Computed values

Sn2Si2CGe3 in Amm2, no. 38 by DFT (PBEsol) => formation energy 0.37 eV/atom
AuInSb in P3m1 by MS2 (remark: doubtful: it includes the strain energy of another functional's geometry) => formation energy -0.08 eV/atom
Na4H3F in I4/mmm, no. 139 by RPA@r²SCAN => formation energy -0.98 eV/atom
Al3PAs2 in I-4m2, no. 119 by PET-OMat-S+D3(BJ) (machine-learned potential) => formation energy -0.46 eV/atom
Sr2AgCuS4 in C2/m, no. 12 by PET-OMAD-S (machine-learned potential) => formation energy -1.04 eV/atom
BaCaZn in P4/mmm, no. 123 by DFT (PBEsol) => formation energy -0.11 eV/atom
NiCu3Ag in Cm, no. 8 by DFT (PBEsol) => formation energy 0.10 eV/atom
Y2Cu2Te in P-6m2, no. 187 by DFT (r2SCAN) => formation energy -0.80 eV/atom
Sb4O2S2TeSe in Cm, no. 8 by HSE06+D3(BJ) => formation energy -0.61 eV/atom
lanthanum sulfide bromide in P4/nmm, no. 129 by r²SCAN-L (remark: doubtful: it includes the strain energy of another functional's geometry) => formation energy -2.40 eV/atom
AuRh3 in P-6m2, no. 187 by hybrid DFT (HSE06) (remark: doubtful: it includes the strain energy of another functional's geometry) => formation energy 0.21 eV/atom
MgTl2Se4 in R-3m by r²SCAN+D3(BJ) => formation energy -0.59 eV/atom
KNa2SbO4 in I-42m, no. 121 by RPA@r²SCAN => formation energy -1.80 eV/atom
Ti2Ag2InGa in P-6m2 by DFT (r2SCAN) => formation energy -0.09 eV/atom
In3TaS4 in I-43m, no. 217 by PET-OMat-S (machine-learned potential) => formation energy -0.57 eV/atom
Ni5ZnSe in P4/mmm, no. 123 by DFT-LDA => formation energy -0.09 eV/atom